DFT results

Task: estimate the DFT (r2SCAN) result for weberite-type Pr3NbO7.
Answer: G-modulus 76.3 GPa, elastic modulus (E) 193 GPa, Poisson's ratio 0.26, density 6.47 g/cm³, bulk modulus 130 GPa and elastic anisotropy index Aᵁ 0.34

Experiment gives CuCl2 (C2/m) a density of 3386 kg/m³, or 3.386 g/cm³ (298 K).
Task: estimate the r2SCAN+rVV10 result for tolbachite (CuCl2) (space group C2/m).
Answer: G-modulus 12.5 GPa, elastic modulus (E) 31.6 GPa, Poisson's ratio 0.27, density 3.51 g/cm³, bulk modulus 17.8 GPa and elastic anisotropy index Aᵁ 3.8